Compound & Case & Functional & Magnetic moment within the departing fragment's atomic spheres (at 10.21 fs) [μB] & Magnetic moment within the departing fragment's atomic spheres (at 21.79 fs) [μB] & Magnetic moment within the departing fragment's atomic spheres (at 34.71 fs) [μB] & Magnetic moment within the departing fragment's atomic spheres (at 46.87 fs) [μB] & Magnetic moment within the departing fragment's atomic spheres (at 63.83 fs) [μB] & Magnetic moment within the departing fragment's atomic spheres (at 85.08 fs) [μB] \\
\hline
initially bare monoclinic HfO2(-111), then modified (O replaced by 2 F: 3.1 per nm²) & recoil ejection of Hf from the surface, kick along the outward normal to the Hf atom, which has 4 Hf-O and 3 Hf-F bonds to the surface and lies 1.78 Å below the highest atom, 1.31 nm² cell at 0 K, one trajectory after a recoil of 23.71 eV, the departing fragment being the kicked atoms with any ligands that hung on them, less any that have broken away & r2SCAN molecular dynamics & 0.00 & 0.00 & 0.00 & 0.00 & 0.00 & 0.00 \\